## (0001)-oriented β-Si3N4 with surface concentrations of 6.0 × 10¹⁴ NH2/cm² and 6.0 × 10¹⁴ NH/cm², Cl atom (in Cl2HSi; bonded to Si; one of 2 alike) of the adsorbed product of the step N-H* + SiHCl3 → N-SiHCl2* + HCl, adsorbed at an areal density of 0.67/nm²
HSE06 ΔSCF on r2SCAN+rVV10 geometries results
remark: not checked against measurements; the product may have lower forms
Cl 2p3/2 core-level shift (CLS) from the line of Cl bound to Si in gas-phase SiHCl3: -2.38 eV

## uncovered (111) face of rhodium, Cl atom (bonded to Si, and to Rh of the surface) of intact adsorbed SiCl2, adsorbed at an areal density of 1.01/nm²
PBEsol ΔSCF on r2SCAN+rVV10 geometries results
remark: not checked against measurements; at best metastable, as a reacted form is lower
chemical shift of the chlorine 2p3/2 binding energy relative to chlorine bonded to silicon in SiCl2 vapour, corrected by adding the work function of the adsorbate-free surface: -2.11 eV

## uncovered (111) face of iridium, Cl atom (bonded to 3 Ir of the surface; one of 2 alike) of the adsorbed product of the step MoO2Cl* → MoO2* + Cl* (earlier: MoO2Cl2 dissociates at its bond to Cl), adsorbed at an areal density of 0.98/nm²
PBEsol ΔSCF on r2SCAN+rVV10 geometries results
remark: not checked against measurements; the product may have lower forms
chemical shift of the chlorine 2p3/2 binding energy relative to chlorine bonded to molybdenum in MoO2Cl2 vapour, corrected by adding the work function of the adsorbate-free surface: -2.08 eV

## dehydrated a-SiO2 (strained, exposed Si sites, 1.4 free OH nm⁻²), Cl atom (in Cl3Hf; bonded to Hf; one of 3 alike) of reacted HfCl4 (split into Cl3Hf (on O) and Cl (on Si)), adsorbed at an areal density of 0.69/nm²
r2SCAN ΔSCF on r2SCAN+rVV10 geometries results
remark: not checked against measurements; one small patch, and a learned potential made the glass; the surface is metastable, as it has a lower form; other products may be lower
Cl 2p3/2 core-level shift (CLS) from the line of Cl bound to Hf in gas-phase HfCl4: -0.74 eV
initial-state contribution to the chlorine 2p3/2 chemical shift from chlorine bonded to hafnium in HfCl4 vapour: -0.15 eV
final-state effect on the Cl 2p3/2 core-electron binding energy shift from Cl bonded to Hf in gaseous HfCl4: -0.59 eV

## bare Mo(110), Cl atom (bonded to 3 Mo of the surface; one of 3 alike) of reacted PCl3 (split into P (on Mo) and 3 × Cl (on Mo)), coverage 0.89 per nm²
r2SCAN ΔSCF on r2SCAN+rVV10 geometries results
remark: not checked against measurements; other products may be lower
chemical shift of the chlorine 2p3/2 binding energy relative to chlorine bonded to phosphorus in PCl3 vapour, corrected by adding the work function of the adsorbate-free surface: -2.45 eV
Cl 2p3/2 initial-state shift vs. P-bound Cl in PCl3(g), adsorbate-free surface work function added: 0.41 eV
final-state relaxation contribution to the Cl 2p3/2 chemical shift from chlorine bonded to phosphorus in the free PCl3 molecule, vacuum-referenced by adding the adsorbate-free surface's work function: -2.86 eV

## uncovered (0001) face of ruthenium, Cl atom (bonded to 3 Ru of the surface) of reacted AlMeCl2 (split into CH3AlCl (on Ru) and Cl (on Ru)), adsorbed at an areal density of 0.99/nm²
r2SCAN ΔSCF on r2SCAN+rVV10 geometries results
remark: not checked against measurements; other products may be lower
core-level Cl 2p3/2 binding-energy shift (relative to Cl bonded to Al in gaseous AlMeCl2, after adding the adsorbate-free surface's work function): -2.02 eV
initial-state part of the Cl 2p3/2 shift (relative to Cl bonded to Al in gaseous AlMeCl2, after adding the adsorbate-free surface's work function): 1.51 eV
final-state (screening) part of the Cl 2p3/2 shift (relative to Cl bonded to Al in gaseous AlMeCl2, after adding the adsorbate-free surface's work function): -3.53 eV

## clean α-Al2O3(0001), Cl atom (bonded to Zr, and to Al of the surface; Cl-Zr 2.62 Å, Cl-surface Al 2.27 Å; one of 2 alike) of intact adsorbed ZrCl4, adsorbed at an areal density of 0.73/nm²
r2SCAN ΔSCF on r2SCAN+rVV10 geometries results
remark: not checked against measurements
Cl 2p3/2 core-level shift (CLS) from the line of Cl bound to Zr in gas-phase ZrCl4: -1.41 eV
initial-state contribution to the chlorine 2p3/2 chemical shift from chlorine bonded to zirconium in ZrCl4 vapour: -0.62 eV
final-state effect on the Cl 2p3/2 core-electron binding energy shift from Cl bonded to Zr in gaseous ZrCl4: -0.79 eV

## hydroxyl-covered monoclinic HfO2(-111) with OH densities of 2.3 nm⁻² (terminal) and 2.3 nm⁻² (bridging), Cl atom (in Cl5Si2; bonded to Si; one of 3 alike) of the adsorbed product of the step O-H* + Si2Cl6 → O-Si(SiCl3)Cl2* + HCl (SiCl3 = trichlorosilyl), adsorbed at an areal density of 0.76/nm²
PBEsol ΔSCF on r2SCAN+rVV10 geometries results
remark: not checked against measurements; the product may have lower forms
Cl 2p3/2 core-level shift (CLS) from the line of Cl bound to Si in gas-phase Si2Cl6: -2.11 eV

## bare a-InGaZnO4 surface, Cl atom (in CH3AlCl; bonded to Al) of reacted AlMe2Cl (split into CH3AlCl (on O) and CH3 (on O)), adsorbed at an areal density of 0.86/nm²
PBEsol ΔSCF on r2SCAN+rVV10 geometries results
remark: not checked against measurements; one small patch, and a learned potential made the glass; other products may be lower
core-level Cl 2p3/2 binding-energy shift (relative to Cl bonded to Al in gaseous AlMe2Cl): -0.80 eV

## Si(100)-(2×1) with one NH2 and one H coadsorbed on each dimer in a non-alternating arrangement along the row, Cl atom (in Cl3Hf; bonded to Hf; one of 3 alike) of the adsorbed product of the step N-H* + HfCl4 → N-HfCl3* + HCl, adsorbed at an areal density of 0.85/nm²
PBEsol ΔSCF on r2SCAN+rVV10 geometries results
remark: not checked against measurements; the product may have lower forms
Cl 2p3/2 core-level shift (CLS) from the line of Cl bound to Hf in gas-phase HfCl4: -3.54 eV

## CoSi2(111) without adsorbates, its outer trilayer consisting of one Co plane between two Si planes, Cl atom (bonded to Mo, and to Si of the surface) of intact adsorbed MoO2Cl2, adsorbed at an areal density of 0.91/nm²
PBEsol ΔSCF on r2SCAN+rVV10 geometries results
remark: not checked against measurements; partly dissociated, with a bond stretched by over 18%
chemical shift of the chlorine 2p3/2 binding energy relative to chlorine bonded to molybdenum in MoO2Cl2 vapour, corrected by adding the work function of the adsorbate-free surface: -2.90 eV

## bare NiSi(010), in the setting Pnma, whose b is the shortest axis, Cl atom (bonded to Si of the surface) of reacted HCl (split into Cl (on Si) and H (on Si)), coverage 0.89 per nm²
RPBE ΔSCF on r2SCAN+rVV10 geometries results
remark: not checked against measurements; the thin slab distorts; the surface is metastable, as it has a lower form; other products may be lower
chemical shift of the chlorine 2p3/2 binding energy relative to chlorine bonded to hydrogen in HCl vapour, corrected by adding the work function of the adsorbate-free surface: -4.21 eV

## clean RuAl(110) surface, Cl atom (bonded to Al and 2 Ru of the surface) of reacted BCl3 (split into BCl2 (on Ru) and Cl (on Al and Ru)), adsorbed at an areal density of 1.00/nm²
PBEsol ΔSCF on r2SCAN+rVV10 geometries results
remark: not checked against measurements; other products may be lower
chemical shift of the chlorine 2p3/2 binding energy relative to chlorine bonded to boron in BCl3 vapour, corrected by adding the work function of the adsorbate-free surface: -3.09 eV

## uncovered (0001) face of cobalt, Cl atom (bonded to 3 Co of the surface) of reacted HCl (split into Cl (on Co) and H (on Co)), adsorbed at an areal density of 1.19/nm²
r2SCAN ΔSCF on r2SCAN+rVV10 geometries results
remark: not checked against measurements; other products may be lower
chemical shift of the chlorine 2p3/2 binding energy relative to chlorine bonded to hydrogen in HCl vapour, corrected by adding the work function of the adsorbate-free surface: -3.69 eV
Cl 2p3/2 initial-state shift vs. H-bound Cl in HCl(g), adsorbate-free surface work function added: 0.66 eV
final-state relaxation contribution to the Cl 2p3/2 chemical shift from chlorine bonded to hydrogen in the free HCl molecule, vacuum-referenced by adding the adsorbate-free surface's work function: -4.35 eV

## bare, unpassivated (001) surface of the C54 polymorph of TiSi2, Cl atom (bonded to Al, and to Ti of the surface; one of 3 alike) of intact adsorbed AlCl3, adsorbed at an areal density of 0.64/nm²
PBEsol ΔSCF on r2SCAN+rVV10 geometries results
remark: not checked against measurements; the thin slab distorts; the surface is metastable, as it has a lower form; at best metastable, as a reacted form is lower; a bond of the surface opens
chemical shift of the chlorine 2p3/2 binding energy relative to chlorine bonded to aluminum in AlCl3 vapour, corrected by adding the work function of the adsorbate-free surface: -3.30 eV

## AlN(10-10), with one OH on each top Al and one H on each top N, Cl atom (in Cl3Hf; bonded to Hf; one of 3 alike) of the adsorbed product of the step O-H* + HfCl4 → O-HfCl3* + HCl, coverage 1.08 per nm²
HSE06 ΔSCF on r2SCAN+rVV10 geometries results
remark: not checked against measurements; the surface is metastable, as it has a lower form; the product may have lower forms
Cl 2p3/2 core-level shift (CLS) from the line of Cl bound to Hf in gas-phase HfCl4: -2.65 eV